Formula  Symmetry  Theory  Incompressibility [GPa]
BaC$_4$O$_4$  I4/mcm, No. 140  r²SCAN+rVV10  57
Ag$_2$CaS$_2$  P$\bar{3}$m1, No. 164  r2SCAN  66
PaEuS$_4$  I4$_1$/amd, No. 141  r2SCAN  81
ScPdBC  P4/nmm  r2SCAN  171
MoNi8  I4/mmm  PBEsol  244
Ga$_2$Cu$_2$SeS$_3$  C2, No. 5  r2SCAN  81
GaNiHf  P$\bar{6}$2m, No. 189  r2SCAN  163
Zr$_4$ScN$_5$  I4/m, No. 87  r2SCAN  255